First-principles data

With r2SCAN meta-GGA, we obtain for TiVW in P4/nmm a DOS within ~0.2 eV of E_F of 1.377 states/eV per atom, a directionally averaged bare plasma frequency of 5.293 eV, a Drude plasma frequency for light polarized in the basal plane of 5.939 eV, a ħω_p,c of 3.675 eV, a directionally averaged resistivity–mean free path product of 6.596 10⁻¹⁶ Ω m² and a resistivity–mean free path product in the basal plane of 5.184 10⁻¹⁶ Ω m². Calculations on AgTlSe2 in R-3m (+2.4% biaxial strain in the (11-20) plane) with mBEEF yield a DOS within ~0.2 eV of E_F of 0.594 states/eV per atom, a Fermi-surface average of v_F of 4.488 10⁵ m/s and a direction-averaged in-plane stress σ_ip (positive for tension) of 1.107 GPa. With r2SCAN+rVV10, we obtain for NaBe4Sb3 in R-3m a DOS within ~0.2 eV of E_F of 0.085 states/eV per atom. Calculations on Au3ZnGa2 in P4/mmm with r2SCAN+SOC yield a DOS within ~0.2 eV of E_F of 0.261 states/eV per atom. With GGA-PBEsol, we obtain for IrNi in Pmmn a DOS within ~0.2 eV of E_F of 1.209 states/eV per atom, a Fermi-surface average of v_F of 2.893 10⁵ m/s, a Voigt–Reuss–Hill shear modulus of 146.7 GPa, a Hill Young's modulus E_H of 379.4 GPa, a directionally averaged bare plasma frequency of 5.519 eV and a directionally averaged resistivity–mean free path product of 6.419 10⁻¹⁶ Ω m². Calculations on MgTaN2 in P4/mmm with AM05+SOC yield a DOS within ~0.2 eV of E_F of 0.178 states/eV per atom and a Fermi-surface average of v_F of 9.331 10⁵ m/s. Calculations on dizirconium silicide in I4/mcm with HISS yield a DOS within ~0.2 eV of E_F of 0.357 states/eV per atom. With r2SCAN meta-GGA, we obtain for La4Pd2Zn2BC in I4/mmm (+2.4% uniaxial strain along [100], other dimensions held) a DOS within ~0.2 eV of E_F of 0.590 states/eV per atom, a strain energy per atom of 4.042 meV/atom and a uniaxial normal stress (compression negative) of 2.251 GPa. With GGA-PBEsol, we obtain for Mg3Rh2PtIn3 in P-62m a DOS within ~0.2 eV of E_F of 0.460 states/eV per atom, a Voigt–Reuss–Hill shear modulus of 43.64 GPa, a Hill Young's modulus E_H of 115.2 GPa, an elastic stiffness c11 of 180.9 GPa, an elastic stiffness c12 of 87.92 GPa and an elastic stiffness c13 of 79.35 GPa. With DFT-LDA, we obtain for LaNiSn in P4/nmm a DOS within ~0.2 eV of E_F of 0.621 states/eV per atom. Calculations on Ag2Si in R-3m with r2SCAN meta-GGA yield a DOS within ~0.2 eV of E_F of 0.227 states/eV per atom, a directionally averaged bare plasma frequency of 5.565 eV, a Drude plasma frequency for light polarized in the basal plane of 6.060 eV, a ħω_p,c of 4.412 eV, a directionally averaged resistivity–mean free path product of 15.43 10⁻¹⁶ Ω m² and a resistivity–mean free path product in the basal plane of 13.01 10⁻¹⁶ Ω m². Calculations on CuGeAsS in R3m (on the lattice of CuGeAsSe) with r2SCAN meta-GGA yield a DOS within ~0.2 eV of E_F of 0.073 states/eV per atom. Calculations on ordered Sn0.5Si2.5C in Amm2 with r2SCAN meta-GGA yield a DOS within ~0.2 eV of E_F of 0.208 states/eV per atom. With SCAN+rVV10, we obtain for PbSi7 in Cmm2 a DOS within ~0.2 eV of E_F of 0.058 states/eV per atom. With r2SCAN meta-GGA, we obtain for MnCuGa in P63/mmc (+0.8% biaxial strain in the (11-20) plane) a DOS within ~0.2 eV of E_F of 0.486 states/eV per atom, a spin polarization around the Fermi energy of -54.63 %, a highest spin magnetic moment among all atomic sites of 3.833 μB, a strain energy per atom of 1.215 meV/atom and a direction-averaged in-plane stress σ_ip (positive for tension) of 1.682 GPa. Calculations on VB2 in R-3m (+1.6% uniaxial strain along [0001]) with vdW-DF3-opt1 yield a DOS within ~0.2 eV of E_F of 0.203 states/eV per atom. With HSE06 hybrid DFT, we obtain for Ga3SeS in P2/m a DOS within ~0.2 eV of E_F of 0.179 states/eV per atom. Calculations on CdLaPt2Al2 in P-3m1 with r2SCAN meta-GGA yield a DOS within ~0.2 eV of E_F of 0.412 states/eV per atom. With vdW-DF-cx, we obtain for In2GeO in I-42d a DOS within ~0.2 eV of E_F of 0.121 states/eV per atom. With r2SCAN meta-GGA, we obtain for Ti2TaNbC4 in Pmmm a DOS within ~0.2 eV of E_F of 0.290 states/eV per atom. Calculations on NiAl5 in C2/m with HSE12s yield a DOS within ~0.2 eV of E_F of 0.319 states/eV per atom. With r2SCAN meta-GGA, we obtain for dhcp palladium (-0.8% uniaxial strain along [11-20]) a DOS within ~0.2 eV of E_F of 2.073 states/eV per atom, a Fermi-surface average of v_F of 2.422 10⁵ m/s, a strain energy per atom of 0.242 meV/atom and a uniaxial normal stress (compression negative) of -0.844 GPa. Calculations on LaRh2P2 in I4/mmm with SCAN yield a DOS within ~0.2 eV of E_F of 0.690 states/eV per atom. Calculations on HfGaAl in Imma with GGA-PBEsol yield a DOS within ~0.2 eV of E_F of 0.319 states/eV per atom, a Voigt–Reuss–Hill shear modulus of 91.07 GPa, a Hill Young's modulus E_H of 220.1 GPa, a directionally averaged bare plasma frequency of 2.361 eV, a directionally averaged resistivity–mean free path product of 36.90 10⁻¹⁶ Ω m² and a Poisson's ratio (Voigt–Reuss–Hill average) of 0.208.